Calculated properties

| Compound | Space group | Case | Functional | Remark | Result | experimental value |
|---|---|---|---|---|---|---|
| PdNiGeSi | No. 31 | (100)-oriented surface, d_slab = 10.0 Å | MACE-MPA-0 (machine-learned potential) | - | γ_surf 1.31 J m⁻² | - |
| PtNiGe2 | No. 31 | (100)-oriented surface, d_slab = 5.4 Å | DFT (PBE) | - | DOS within ~0.2 eV of EF 0.587 states/eV per atom | - |
| anatase-type zirconium dioxide | - | (001)-oriented surface, d_slab = 16.2 Å | TPSS | doubtful: it includes the strain energy of another functional's geometry | γ_surf 1.12 J m⁻² | ZrO2 (monoclinic, P21/c): mean surface energy 1.9 J/m² (surface enthalpy, derived from experimental data) |
| HfZrS2Se2 | No. 12 | atomically thin sheet, 2 ML | DFT (LDA) | - | electron affinity χ 5.56 eV | - |
| TiMoN2 | No. 164 | - | DFT (PBE) | doubtful: it includes the strain energy of another functional's geometry | heat of formation -0.98 eV atom⁻¹ | - |
| WAsBr | No. 186 | atomically thin sheet, 1-layer slab | PBE0@PBE | doubtful | electron affinity χ 4.42 eV | - |
| Sr4AlGa3Si4H4 | No. 156 | - | PET-OMat-S (machine-learned potential) | - | V/N 19.0 Å³/atom | - |
| MoSi2C3 | No. 156 | - | DFT (PBE) | - | bulk modulus B 213 GPa | - |
| ZrTiGe2Si2 | No. 5 | (100)-oriented surface, d_slab = 4.4 Å | DFT (r2SCAN) | - | DOS within ~0.2 eV of EF 0.328 states/eV per atom | - |
| MgZn7O8 | No. 156 | neutral zinc-site vacancy (site 4 of 7), 48 atoms per supercell | DFT (PBE) | doubtful: the moment doesn't fit the electron count, so bands are partly filled on this k-mesh | net spin magnetisation per cell 1.601 Bohr magnetons; largest atomic spin magnetic moment 0.309 Bohr magnetons | - |
| TaNbC2 | P-6m2 | - | DFT (PBEsol) | - | DOS within ~0.2 eV of EF 0.428 states/eV per atom; mean Fermi speed 6.258 10⁵ m/s | - |
| ScIn2AlN4 | Pmmm | - | PBEsol0 | - | calculated band gap 2.54 eV | - |
| lanthanum silver oxysulfide | No. 129 | (100)-oriented surface, d_slab = 8.2 Å | DFT (PBEsol) | - | ionisation energy 4.00 eV | - |
| AlNbO4 | Cmmm | As substituting for O (next to 1 Al and 2 Nb), 1 in 16 | LAK | doubtful: it includes the strain energy of another functional's geometry | energy of substitution 8.62 eV | - |
| LiSbSe2 | No. 129 | atomically thin sheet, 1-layer slab | PBE+D3(BJ) | - | average nearest-neighbor distance 2.668 Å; thickness between the outermost atoms 8.641 Å; a-axis lattice constant 3.981 Å | - |
| Zn3SSeTe | No. 156 | - | DFT (PBE) | - | stiffness matrix element C13 31.16 GPa; stiffness matrix element C33 106.0 GPa; stiffness matrix element C44 23.01 GPa; Poisson's ratio νH in the Hill approximation 0.290; longitudinal wave velocity of the polycrystalline aggregate 4.262 km s⁻¹; transverse elastic wave velocity in the polycrystal 2.316 km s⁻¹ | - |